film of crystalline Ni on a-ZrO2, with 4.5 O/nm² at the interface by DFT-r2SCAN (remark: a learned potential made the glass) → work function of the metal surface exposed by separating the interface 6.060 eV, work of adhesion W_ad for rigid separation 2.448 J m⁻²
film of crystalline AgMg on a-Al2O3 by DFT-r2SCAN (remark: a learned potential made the glass) → work function of the metal surface exposed by separating the interface 3.610 eV, work of adhesion W_ad for rigid separation 1.941 J m⁻²
crystalline Nb3ScN4 on amorphous Al2O3 with 2 O/nm² between them by DFT-r2SCAN (remark: a learned potential made the glass) → work function of the metal surface exposed by separating the interface 4.750 eV, work of adhesion W_ad for rigid separation 3.065 J m⁻²
film of NbZr on a-ZrO2 by DFT-r2SCAN (remark: a learned potential made the glass) → work function of the metal surface exposed by separating the interface 3.513 eV, work of adhesion W_ad for rigid separation 4.067 J m⁻²
film of MgNi on a-HfO2 by DFT-r2SCAN (remark: a learned potential made the glass) → work function of the metal surface exposed by separating the interface 3.428 eV, work of adhesion W_ad for rigid separation 2.007 J m⁻²
film of largely disordered Lu3W on a-ZrO2, with 4.5 O/nm² at the interface by DFT-r2SCAN (remark: a learned potential made the glass) → work function of the metal surface exposed by separating the interface 3.286 eV
CdGa on amorphous Al2O3 by DFT-r2SCAN (remark: a learned potential made the glass) → work function of the metal surface exposed by separating the interface 3.971 eV, work of adhesion W_ad for rigid separation 0.564 J m⁻²
largely disordered CdHf on amorphous HfO2 with 7 O/nm² between them by DFT-r2SCAN (remark: a learned potential made the glass) → work function of the metal surface exposed by separating the interface 4.470 eV
film of crystalline Nb3MoC4 on a-HfO2, with 2 O/nm² at the interface by DFT-r2SCAN (remark: a learned potential made the glass) → work function of the metal surface exposed by separating the interface 5.540 eV, work of adhesion W_ad for rigid separation 2.970 J m⁻²
film of In3Ni on a-Al2O3 by DFT-r2SCAN (remark: a learned potential made the glass) → work function of the metal surface exposed by separating the interface 4.076 eV, work of adhesion W_ad for rigid separation 0.422 J m⁻²
film of Cr3Si on a-ZrO2 by DFT-r2SCAN (remark: a learned potential made the glass) → work function of the metal surface exposed by separating the interface 4.218 eV, work of adhesion W_ad for rigid separation 1.739 J m⁻²
film of Pd3Ni on a-ZrO2 by DFT-r2SCAN (remark: a learned potential made the glass) → work function of the metal surface exposed by separating the interface 4.842 eV, work of adhesion W_ad for rigid separation 1.533 J m⁻²